BeRe2Er2Si3 [Cmcm] was studied in DFT (r2SCAN), where its E_f equals -0.2 eV per atom. Within DFT (PBE), Bi2Ba2O5 [P21/c] is found to have an E_f of -1.9 eV per atom. Cu4SrBaO8 [Cmmm] was studied in DFT (r2SCAN), where its E_f equals -1.4 eV per atom. Within DFT (r2SCAN), Ni20Ta3B6 [Fm-3m] is found to have an E_f of -0.4 eV per atom.